Calculated properties

| Formula | Symmetry | Method | Remark | Formation energy [eV/atom] | measured |
|---|---|---|---|---|---|
| CaGa2Al | Pnma, No. 62 | DFT (PBEsol) | - | -0.42 | - |
| Fe2RuB3 | R32 | DFT (PBEsol) | - | -0.26 | - |
| Ge2Si7C3 | Cm, No. 8 | MS2 | doubtful: it includes the strain energy of another functional's geometry | 0.27 | - |
| La2PtAl | R3m, No. 160 | DFT-LDA | doubtful: it includes the strain energy of another functional's geometry | -0.70 | - |
| Ba3SrZr2S4Te4 | Amm2, No. 38 | N12 | - | -1.59 | - |
| orthorhombic Ba2SiO4 | Pnma, No. 62 | hybrid DFT (HSE06) | doubtful: it includes the strain energy of another functional's geometry | -3.09 | formation enthalpy -549.03 kcal/mol (298 K) |
| Hf2TiGe2 | P4/mbm, No. 127 | DFT (PBEsol) | - | -0.76 | - |
| Ta2Nb3Mo | Amm2, No. 38 | PET-OMAD-S (machine-learned potential) | - | -0.04 | - |
| Au3CuIn2Sn6 | P-3m1, No. 164 | rev-vdW-DF2 | doubtful: it includes the strain energy of another functional's geometry | 0.00 | - |
| WVMo2Se8 | Cm, No. 8 | MACE-MPA-0 (machine-learned potential) | doubtful: it includes the strain energy of another functional's geometry | -0.63 | - |
| Hf3Zr3CoSb2 | P-62m, No. 189 | hybrid DFT (HSE06) | - | -0.59 | - |
| CdSnBeSe3 | P21/m, No. 11 | PET-OMat-S (machine-learned potential) | - | -0.47 | - |